Calculated properties

Within optB88-vdW, C1 Ta4 (space group I4<sub>1</sub>/amd) (constrained to the V<sub>4</sub>C lattice) is found to have a density of electronic states g(E) within roughly 0.2 eV on either side of the Fermi level of 0.605 states/eV per atom.

Within WC, Pt2 Sr1 Zn3 (space group P6/mmm) is found to have a density of electronic states g(E) within roughly 0.2 eV on either side of the Fermi level of 0.346 states/eV per atom.